amorphous InGaZnO4, Zn atom (with a share of the trapped electrons; neighbours O at 2.02, 2.05 and 2.09 Å; nearest metal Ga at 2.38 Å; 1.51 Å from the defect) at an O vacancy (charge 0; the missing O was bonded to 1 In, 1 Ga and 2 Zn; nearest metals Zn at 1.5 Å, Ga at 2.0 Å, Zn at 2.3 Å, In at 2.9 Å and Ga at 3.3 Å); r2SCAN ΔSCF (remark: not checked against measurements; a learned potential made the glass); Zn 2p core-level binding energy shift relative to the Zn average in the defect-free film: -0.01 eV